First-principles data

## dried amorphous SiO2 slab with a free OH coverage of 1.4 per nm² and strained Si exposed at the surface, band of the bend of OH bonded to Si (mixed with the Si-O stretch of OH bonded to Si; one mode per cell) at the reacting site before the step O-H* + HfCl4 → O-HfCl3* + HCl, in-plane cell area of 1.5 nm²
rev-vdW-DF2 results
remark: such values missed their lab check in r2SCAN+rVV10; one small patch, and a learned potential made the glass
ω_harm: 835 1/cm

## clean Si(111)-2×2 with adatoms, band of the symmetric Si-H stretch of SiH3 bonded to Si (one mode per cell) at the reacting site after the step SiH4(g) → SiH3* + H* (at an adatom and the nearest rest atom (bare Si and bare Si)), in-plane cell area of 1.5 nm²
DFT (PBEsol) results
remark: the product may have lower forms
ω_harm: 2119 1/cm